Computed values

Ir (space group No. 225), unsupported (100) film with a thickness of 0.77 nm, made, slab of 4 atomic layers, ordered N adlayer (6.7 atoms/nm²) on the top surface, 300 K, transport along [011] by RPBE on rescaled r2SCAN geometries (remark: not checked against measurements) → ballistic Landauer conductance per unit width at μ − E_F = -0.2 eV 13.6 G₀/nm, ballistic Landauer conductance per unit width at μ − E_F = -0.1 eV 13.5 G₀/nm, ballistic Landauer conductance per unit width at μ − E_F = +0.1 eV 12.0 G₀/nm, ballistic Landauer conductance per unit width at μ − E_F = +0.2 eV 13.6 G₀/nm
gas-phase formation of SiHCl2CH2CH3 and Al(C2H5)2Cl from SiHCl3 and Al(C2H5)3 via ligand exchange by CCSD(T)//ωB97X-D3(BJ) (remark: not checked against measurements) → heat of reaction ΔH at 298 K -105.0 kJ/mol
alpha-quartz SiO2 (space group No. 154), P dopant on a Si site complexed with an O vacancy defect, charge -1, atom: P with 2 O at 1.67 to 1.68 Å and 1 Si at 2.33 Å, part of the defect by HSE06 ΔSCF on r2SCAN geometries (remark: such values missed their lab check, which had only other elements) → P 2p core-level shift with respect to P_Si in the +1 charge state -6.58 eV
oxygen vacancy with 2 incorporated hydrogen atoms near the interface of amorphous HfO2 on amorphous In2O3, 5.4 Å deep in a-HfO2, measured from interface 1 by hybrid DFT (HSE06) (remark: one site in one model; one charge is only metastable; this method missed its lab check) → (+2/+1) charge transition level above the VBM of amorphous In2O3 4.75 eV, (+2/0) charge transition level above the VBM of amorphous In2O3 3.07 eV
wurtzite AlN (space group P63mc), O on N's site, charge -1, O relaxed off the site, no free-carrier scattering, 1e20 defects/cm³, averaged over directions by PBEsol (partly with r2SCAN force constants) + T-matrix and Boltzmann transport (remark: the same calculation in r2SCAN missed its lab check on dopants that give free carriers) → κ_lat at 300 K with the defects modeled as pure mass disorder 312 W/m·K
aqueous cleavage of the Si-O bond of SiF3-OSO2OH (a cluster model of SiO2 in sulfuric acid) by HF with H3O⁺, explicit solvation by 3 extra waters, 1 molar etchant in preassociated form, associative channel by PBE0-D3(BJ)/SMD//B3LYP-D4 (remark: this method missed its lab check) → Gibbs energy of activation at 25 °C taken as the largest increase from the reactants or any preceding minimum 22.2 kJ/mol, per-bond log10 TST rate (rate in s⁻¹) for 1 M preassociated etchant at T = 25 °C 8.9
gaseous Cu(NH2)2, name: diamidocopper by ωB97M-V//ωB97X-D3(BJ) → E(anion, optimized) − E(anion, neutral geometry) -0.27 eV
polar orthorhombic (Pca21) ZrO2 with Ge on 6.25% of the cation sites, (001)-oriented film at 0% epitaxial strain, biaxial, one Zr30Ge2O64 special quasirandom structure, uniform switching through the t-phase by r2SCAN+rVV10 (remark: this method missed its lab check; real films switch at far lower fields) → forward-switching intrinsic E_c, from the steepest gradient of the energy–polarization path 8.4 MV/cm, ideal coercive field from the steepest point of the switching energy profile, backward 6.2 MV/cm
SiH3 adsorbed on Ni/Si-terminated NiSi(111) precovered with 0.6 iPr-dad per nm², 1.54 nm² cell, iPr-dad: 1,4-diisopropyl-1,4-diazabutadiene by rev-vdW-DF2 → shortest bond between an Si atom of the adsorbate and an Si atom of the surface 2.35 angstrom, intra-adsorbate Si–H bond length 1.50 angstrom
otherwise clean GaN(10-10), band of the bend of GaH bonded to three N (mixed with the skeletal bend at NH bonded to three Ga; one mode per cell) at the reacting site before the step H* + H* → H2(g) (at two bonded surface atoms (Ga-H and N-H)), cell area 1.3 nm² by rev-vdW-DF2 (remark: not checked against measurements) → IR intensity per cell with the field normal to the surface 5.5 km/mol
Si3H8 adsorbed on Ru/Si-terminated CsCl-type RuSi(110) precovered with 1.2 dmbd per nm², 1.7 nm² cell, dmbd: 2,3-dimethylbutadiene by rev-vdW-DF2 (remark: this method missed its lab check on clean surfaces; an adsorbate has partly split; it may split as it lands) → E_ad (negative = bound) -3.70 eV
gaseous Ti(OtBu)⁻, triplet, anion of: (tert-butoxo)titanium by ωB97X-D3(BJ) → Hirshfeld charge q(Ti) -0.56 e, Hirshfeld charge q(OtBu) -0.44 e, Hirshfeld ρ_s(Ti) 1.96, Hirshfeld ρ_spin(OtBu) 0.04
gas-phase dissociative electron attachment e⁻ + Nb(NtBu)Cl → Nb(NtBu) + Cl⁻ by ωB97M-V//ωB97X-D3(BJ) (remark: not checked against measurements) → thermodynamic threshold energy at 0 K 1.21 eV
wurtzite GaN doped with 16.7% Sc on the cation sites, (0001) film, biaxial strain ε = -1%, one quasi-random cation arrangement in a Ga40Sc8N48 cell by DFT (r2SCAN) (remark: not checked against measurements) → unit-cell edge length a 3.209 angstrom, lattice constant c 5.245 angstrom
the aqueous cleavage of the Si-O bond of Si(OH)F2-OSiH3 (a cluster model of SiO2) by HF with acetic acid, 3 further explicit waters, etchant at 1 mol/L, its parts already together, associative path by ωB97M-V/SMD//B3LYP-D4 (remark: this method missed its lab check) → electronic energy of the reactant complex relative to the isolated reactants -38.5 kJ/mol, relative electronic energy of TS1 (Si–F bond forming, separated reactants = 0) -27.4 kJ/mol, electronic energy change from the separated reactants to the first intermediate (adduct) -65.9 kJ/mol, electronic energy of the hydrogen-transfer transition state (TS2) referenced to the infinitely separated reactants -40.9 kJ/mol, electronic energy of the second intermediate (adduct) relative to the isolated reactants -46.0 kJ/mol, E_elec(PC) rel. to isolated reactants -52.2 kJ/mol
amorphous ternary oxide containing indium and zinc in a mole ratio of 5 to 1, O atom (bonded to 3 In and 1 Zn at 2.05 to 2.30 Å), quenched structure 1, no defects by HSE06 on r2SCAN geometries (remark: such values missed their lab check; a learned potential made the glass) → oxygen-17 quadrupolar coupling C_Q 3.02 MHz
gas-phase ion-pair formation e⁻ + Rh(OMe)2 → Rh(OMe)⁺ (rearranged) + OCH3⁻ + e⁻ by CCSD(T)//ωB97X-D3(BJ) (remark: not checked against measurements) → thermodynamic threshold energy at 0 K 8.70 eV
pristine NiAl(110), C atom (bonded to H, 2 C and Mg; one of 5 alike) of intact adsorbed MgCp2, adsorption density 1.08 nm⁻² by r2SCAN on r2SCAN+rVV10 geometries (remark: partly dissociated, with a bond stretched by over 18%) → net Bader charge of the carbon atom in the ground state -0.28 e, QTAIM charge of C in the presence of the core hole, including the hole's charge -1.32 e, adsorbate Bader electron gain in the core-hole state (overstates charge transfer) 0.50, spread of the C 1s initial-state shifts across like atoms (highest minus lowest) 0.12 eV
amorphous HfO2 with an areal OH density of 6.7 groups/nm², reaction O-H* + SiMe3(NMe2) → O-SiMe3* + HNMe2 (first ligand exchange), 1.19 nm² surface cell by r2SCAN+rVV10 (remark: not checked against measurements; one patch of a glass that a learned potential made) → binding energy before reaction (negative if bound) -1.12 eV, energy change on going from the separated reactants to the separated products -0.83 eV, ΔE_rxn from the separated reactants to the separated products, at the most favourable site found -1.02 eV, reaction energy ΔE, separated reactants → adsorbed products (before desorption) -1.48 eV, product desorption energy 0.65 eV
wurtzite GaN doped with 33.3% Gd on the cation sites, (0001) film, biaxial strain ε = -2%, one quasi-random cation arrangement in a Ga32Gd16N48 cell by DFT (PBEsol) (remark: not checked against measurements) → thickness-mode electromechanical coupling coefficient kt² 3.2 %
aqueous cleavage of the B-O bond of [B(OH)2F-OSiH3]⁻ (a cluster model of borosilicate glass) by acid hydrolysis with H3O⁺, 3 extra explicit H2O, [etchant] = 1 M, dissociative mechanism by ωB97M-V/C-PCM//B3LYP-D4 (remark: this method missed its lab check) → Gibbs free energy of the reactant complex relative to the separated reactants at 25 °C -30.4 kJ/mol, Gibbs energy of the first transition state relative to the separated reactants (B-O breaks, 25 °C) -0.4 kJ/mol, G_rel of the intermediate (bond cleaved without replacement, T = 25 °C, isolated reactants as zero) -21.8 kJ/mol, Gibbs energy of the B–O bond-forming transition state (TS2) at 25 °C measured from the reactants at infinite separation -3.4 kJ/mol, Gibbs energy ΔG of the post-reactive complex relative to the reactants at infinite separation (25 °C) -14.3 kJ/mol
polar orthorhombic (Pca21) Hf0.5Zr0.5O2 with Sm on 12.5% of the cation sites and compensating vacancies on 3.12% of the O sites, cell and ions relaxed to zero stress, single Hf14Zr14Sm4O62 SQS cell by hybrid DFT (HSE06) (remark: not checked against measurements; the polar phase is strongly distorted; 4f levels left out) → calculated E_g (counting any defect levels) 5.40 eV
the gas-phase dissociative ionization e⁻ + Te(SiH3)Cl → Te(SiH3)⁺ + Cl + 2 e⁻ by ωB97M-V//ωB97X-D3(BJ) (remark: not checked against measurements) → thermodynamic threshold energy at 0 K 11.02 eV
O–O bond breaking (O2* → 2 O*) on Ru(0001) at an acac precoverage of 1.9 per nm², 1.59 nm² cell, acac: acetylacetonate by harmonic transition-state theory on r2SCAN+rVV10//rev-vdW-DF2 (remark: the same calculation in rev-vdW-DF2 missed its lab check on clean surfaces' barriers; no saddle, as the path falls straight to the products) → log10(k_rev/s⁻¹) at 300 °C, per site at unit coverages -20.1
elementary step *HfNF → *HfF + *N on the Hf/N-terminated (100) facet of HfN by harmonic transition-state theory on rev-vdW-DF2 (remark: this method missed its lab check on barriers; the program warned about an electronic state; the saddle has no imaginary mode on a rigid slab) → log10(k_rev/s⁻¹) at 300 °C, per site at unit coverages 10.3
β-Si3N4 (space group No. 176), P dopant on a Si site complexed with a P dopant on a Si site, charge +1, spin 1/2, about C1 symmetry, nucleus: Si with 4 N at 1.73 to 1.76 Å, 2.94 Å from the atom with the most spin by hybrid DFT (HSE06) (remark: this charge is never the stable one; the isotropic part lacks core polarization) → isotropic hyperfine constant a(²⁹Si) -21.2 MHz, ²⁹Si anisotropic hyperfine parameter b (with A∥ = a + 2b) -0.86 MHz
Ga1 In1 O4 Zn1 (space group No. 10), native O interstitial complexed with a native O interstitial, cation-ordered structure, lowest-energy configuration for each charge state by hybrid DFT (HSE06) (remark: the pair may not be bound; not checked against measurements) → thermodynamic transition level ε(0/-2) relative to the valence band maximum at a hydrostatic volumetric strain of -1.5% 2.478 eV, thermodynamic transition level ε(0/-2) relative to the valence band maximum at a hydrostatic volumetric strain of +1.5% 2.533 eV, Fermi level above E_V at which the stable charge state changes between 0 and -2, with -2% biaxial strain in the (001) plane 2.509 eV, Fermi level above E_V at which the stable charge state changes between 0 and -2, with +2% biaxial strain in the (001) plane 2.460 eV, Fermi level above E_V at which the stable charge state changes between 0 and -2, at -1% strain under uniaxial stress along [100] 2.529 eV, Fermi level above E_V at which the stable charge state changes between 0 and -2, at +1% strain under uniaxial stress along [100] 2.487 eV
Cu (space group No. 225), one phosphorus atom captured by a single vacancy, P at a site neighboring 12 Cu by PBEsol on rescaled r2SCAN geometries (remark: not checked against measurements) → binding energy E_b between the vacancy and the P interstitial (zero-point vibrations omitted, positive if binding is favourable) 3.67 eV, zero-point-corrected vacancy binding energy E_bind of interstitial P (ZPE from r2SCAN, positive when binding is favorable) 3.70 eV
solid C6H18SSi2 (SMILES C[Si](C)(C)S[Si](C)(C)C), molecular crystal, space group C2/c, Z = 2 in the primitive cell by rev-vdW-DF2 (remark: this method missed its lab check on differences between like compounds; melting and decomposition are ignored; this functional's sublimation energies depend on the pseudopotentials) → base-10 logarithm of the vapor pressure in Pa at -25 °C -0.4, base-10 logarithm of the vapor pressure in Pa at 25 °C 2.3, base-10 logarithm of the vapor pressure in Pa at 75 °C 4.1, temperature at which the vapour pressure of the solid reaches 1 Torr 295 K
reaction chain-C6* → CCCCC* + C* on Al-terminated θ-CuAl2(001), chain-C6: a chain of bare carbon atoms by optB88-vdW//rev-vdW-DF2 (remark: not checked against measurements; the surface itself rearranges) → reaction energy relative to isolated adsorbed species, without coadsorbate interactions -0.07 eV
otherwise clean Si(001)-2×1 with an in-plane strain of −1.5%, reaction H* + H* → H2(g) (recombinative desorption) at the two atoms of one dimer (Si-H and Si-H), 2.29 nm² surface cell by transition-state theory on rev-vdW-DF2//r2SCAN+rVV10 (remark: r2SCAN+rVV10 missed its lab check on barriers) → log k (base 10, s⁻¹), 400 °C -3.3, log k (base 10, s⁻¹), 600 °C 0.6, log k (base 10, s⁻¹), 800 °C 3.0, log k (base 10, s⁻¹), 1000 °C 4.7
short-circuited ZrN(111)/ZrO2(001)/ZrN(111) capacitor with a polar Pca2_1 film and Zr-terminated electrodes, single-domain film with 8 cation layers, abrupt contacts to rock-salt ZrN strained to the film's lattice, zero of polarization at cubic fluorite, first layer at the contact that the polarization points away from by r2SCAN+rVV10 (remark: not checked against measurements; the electrode is strained by up to 6.2%) → layer-projected DOS at the Fermi energy, cation layer 1 0.11 per eV per cation, layer-projected DOS at the Fermi energy, cation layer 2 0.013 per eV per cation, layer-projected DOS at the Fermi energy, cation layer 3 0.0022 per eV per cation, layer-projected DOS at the Fermi energy, cation layer 4 0.0041 per eV per cation, layer-projected DOS at the Fermi energy, cation layer 5 0.019 per eV per cation, layer-projected DOS at the Fermi energy, cation layer 6 0.20 per eV per cation